DFT results

crystal	space group	case	theory	remark	result
Fe3O4	I41/amd	Os substituting for Fe (6-fold site), 1 in 12	GGA-PBEsol	doubtful	density of states within about 0.4 eV of the Fermi level 0.868 states/eV per atom; spin polarisation near the Fermi level -47.68 %; net spin moment of the cell 45.9 μB; largest spin moment on one atom 3.711 μB
Fe13SnGe2	P4/mmm	-	SCAN+rVV10	-	density of states within about 0.4 eV of the Fermi level 0.651 states/eV per atom; spin polarisation near the Fermi level -44.98 %; largest spin moment on one atom 2.762 μB
triclinic In4Mg7Ca3	P-1, triclinic	neutral Ca-on-Mg antisite (Ca_Mg) (next to 2 Ca, 3 In and 5 Mg), 28-atom cell	GGA-PBEsol	-	density of states within about 0.4 eV of the Fermi level 0.502 states/eV per atom
YScIr	Pnma	-	HSE	-	density of states within about 0.4 eV of the Fermi level 0.614 states/eV per atom
tetragonal AlPd6Hf	P4/mmm, tetragonal	-	HISS	-	density of states within about 0.4 eV of the Fermi level 0.188 states/eV per atom
NbPtS4	P2/m	-	r2SCAN+D3(BJ)	-	density of states within about 0.4 eV of the Fermi level 0.486 states/eV per atom
trigonal Nb10Si6C	P-31m, trigonal	-	r²SCAN	-	density of states within about 0.4 eV of the Fermi level 0.448 states/eV per atom
cubic PdErSb	F-43m, cubic	Ir substitutional on Pd (Ir_Pd), 1 in 8	r²SCAN	doubtful	density of states within about 0.4 eV of the Fermi level 1.295 states/eV per atom
tetragonal In5TiZr4	P4/mmm, tetragonal	neutral In-on-Ti antisite (In_Ti), 40-atom cell	r²SCAN	-	density of states within about 0.4 eV of the Fermi level 0.573 states/eV per atom
tetragonal InPdMg5	P4/mmm, tetragonal	-	r²SCAN	-	density of states within about 0.4 eV of the Fermi level 0.327 states/eV per atom
hexagonal In2ZnIr	P63/mmc, hexagonal	neutral In vacancy (V_In), 32-atom cell	GGA-PBEsol	-	density of states within about 0.4 eV of the Fermi level 0.314 states/eV per atom
Mg2CuGa8	Cmmm	Zn substituting for Ga (site 2 of 3), 1 in 24	r²SCAN	-	density of states within about 0.4 eV of the Fermi level 0.326 states/eV per atom
orthorhombic Ti4Sr4O11	Pmm2, orthorhombic	P substitutional on O (P_O) (site 1 of 5), 1 in 22	HSE	-	density of states within about 0.4 eV of the Fermi level 0.099 states/eV per atom; spin polarisation near the Fermi level 88.52 %; net spin moment of the cell 3 μB; largest spin moment on one atom 0.575 μB
cubic Cr23C6	Fm-3m, cubic	Li substitutional on Cr (Li_Cr) (12-fold site), 1 in 23	GGA-PBEsol	-	density of states within about 0.4 eV of the Fermi level 0.795 states/eV per atom
tetragonal W2V2TaSi10	I4/mmm, tetragonal	Mo substitutional on W (Mo_W), 12.5% Mo	HSE	-	density of states within about 0.4 eV of the Fermi level 0.222 states/eV per atom
tetragonal AlAg6Mg	P4/mmm, tetragonal	neutral Al vacancy (V_Al), 32-atom cell	HISS	-	density of states within about 0.4 eV of the Fermi level 0.242 states/eV per atom
monoclinic GaAl9Mn3	C2/m, monoclinic	middle pair	GGA-PBEsol	-	density of states within about 0.4 eV of the Fermi level 0.522 states/eV per atom; spin polarisation near the Fermi level 8.55 %; net spin moment of the cell 3.922 μB; largest spin moment on one atom 0.789 μB; interaction energy of the pair (negative for attraction) 0.003 eV
rhombohedral Ta2NbV2C5	R3m, rhombohedral	neutral vanadium vacancy (Vac_V) (site 1 of 2), 40-atom cell	r²SCAN	-	density of states within about 0.4 eV of the Fermi level 0.358 states/eV per atom
cubic MnMoV2	Fm-3m, cubic	Ti substitutional on vanadium (Ti_V), 25% Ti	HSE	-	density of states within about 0.4 eV of the Fermi level 0.643 states/eV per atom
cubic AlCu4Sc	F-43m, cubic	Zn substitutional on Al (Zn_Al), 1 in 4	r2SCAN+D3(BJ)-ATM	-	density of states within about 0.4 eV of the Fermi level 0.332 states/eV per atom
Hf3Te2	I4/mmm	-	optB88-vdW	-	density of states within about 0.4 eV of the Fermi level 0.634 states/eV per atom
hcp elemental silver	-	-	r2SCAN+SOC	-	density of states within about 0.4 eV of the Fermi level 0.273 states/eV per atom
hexagonal MoTa2N3	P-62m, hexagonal	neutral N vacancy (V_N), 36-atom cell	HSE	-	density of states within about 0.4 eV of the Fermi level 0.315 states/eV per atom
orthorhombic WNb11	Immm, orthorhombic	-	vdW-DF3-opt1	-	density of states within about 0.4 eV of the Fermi level 1.332 states/eV per atom
tetragonal Ni4MnSi2Ge4	I-42m, tetragonal	-	r²SCAN	-	density of states within about 0.4 eV of the Fermi level 0.380 states/eV per atom; spin polarisation near the Fermi level -11.29 %; largest spin moment on one atom 4.189 μB; energy of mixing from MnNi4Ge6 and MnNi4Si6 in the I-42m structure -1.573 meV/atom
hexagonal GaZr3N2	P63/mmc, hexagonal	Zn substitutional on Ga (Zn_Ga), 1 in 6	r²SCAN	-	density of states within about 0.4 eV of the Fermi level 0.445 states/eV per atom
Cr3GaN	R-3m	-	mBEEF	-	density of states within about 0.4 eV of the Fermi level 0.858 states/eV per atom
tetragonal RuThSi3	I4mm, tetragonal	-	HSE	-	density of states within about 0.4 eV of the Fermi level 0.282 states/eV per atom
MoZrTi2Se8	-	S substitutional on Se (S_Se) (next to 1 Mo and 2 Ti) in a sheet, 1 in 16	GGA-PBEsol	-	density of states within about 0.4 eV of the Fermi level 0.481 states/eV per atom; spin polarisation near the Fermi level 3.68 %; net spin moment of the cell 1.459 μB; largest spin moment on one atom 0.426 μB
tetragonal FeScSi	P4/nmm, tetragonal	neutral Si vacancy (V_Si), 24-atom cell	HSE	-	density of states within about 0.4 eV of the Fermi level 0.425 states/eV per atom; spin polarisation near the Fermi level -11.81 %; net spin moment of the cell 11.88 μB; largest spin moment on one atom 2.792 μB
rhombohedral Rh6LaSe8	R-3, rhombohedral	-	HSE12	-	density of states within about 0.4 eV of the Fermi level 0.290 states/eV per atom
orthorhombic GaInSb2	C222, orthorhombic	-	LAK	-	density of states within about 0.4 eV of the Fermi level 0.361 states/eV per atom